Computed values

## Y3AlC (Pm-3m), r2SCAN structure
LAK + Boltzmann transport with a constant mean free path results
remark: the same calculation in r2SCAN missed its lab check; its Fermi surface is small, so slight doping could change this greatly
Hall carrier concentration nH at 295 K (from the magnitude of the mean RH): 0.0443 ×10²² cm⁻³
Hall mobility per nanometre of carrier mean free path (T = 295 K): 7.02 cm²/(V s)

## SiMe3(OEt) adsorbed on α-cristobalite SiO2(101) with 2.4 OSiMe3 and 2.4 OH per nm², coverage 0.61 per nm², intact
rev-vdW-DF2//r²SCAN+rVV10 results
remark: not checked against measurements; distant slab atoms move, so it may depend on the cell's size; one of several forms of this termination
Ead (negative values indicate attraction to the surface): -0.52 eV

## Mo(110) (clean surface), Ru atom (bonded to 4 O) of intact adsorbed RuO4, coverage 0.89 per nm²
r²SCAN ΔSCF on r²SCAN+rVV10 geometries results
remark: not checked against measurements; partly dissociated, with a bond stretched by over 18%; at best metastable, as a reacted form is lower; less sure for a transition metal in a compound
Ru 3d5/2 binding energy shift relative to Ru bonded to 4 O in gas-phase RuO4, with the work function of the adsorbate-free surface added: -9.97 eV
ruthenium 3d5/2 chemical shift (initial-state part, relative to ruthenium bonded to 4 O in RuO4 vapour, after adding the work function of the surface without adsorbates): -5.81 eV
screening contribution to the Ru 3d5/2 binding energy shift with respect to Ru bound to 4 O in gaseous RuO4, with the work function of the adsorbate-free surface added: -4.16 eV

## wurtzite AlN, complex of a nitrogen vacancy and substitutional carbon on the nitrogen site, charge +3, spin 1/2, about Cs symmetry, nucleus: N with 4 Al at 1.81 to 1.92 Å, 3.05 Å from the atom with the most spin, mean of 2 alike
r²SCAN on HSE06 geometries results
remark: in a test radical the isotropic part was over 25% off the all-electron value
a_iso(¹⁴N): 1.03 MHz
¹⁴N anisotropic hyperfine constant b (A∥ = a + 2b): 0.92 MHz